DFT results

compound & space group & functional & result \\
\hline
Y2NbRuSi2 & P-4m2 & DFT (r2SCAN) & net magnetic moment μ 0.0 μ_B/atom \\
Na2UTiO6 & R3 & r²SCAN shifted to the HSE06 gap & refractive index for 589 nm light polarised normal to the c axis 2.13; c-axis refractive index at 589 nm 1.90 \\
ZrPtSi3 & P2/m & DFT (r2SCAN) & real part of the dielectric function at 633 nm 5.9; optical dielectric constant (imaginary part, 633 nm) 21 \\
Ti2VIn & P4/mmm & DFT (r2SCAN) & nearest-neighbour Ti–V distance 2.71 angstrom; nearest-neighbour Ti–In distance 2.95 angstrom \\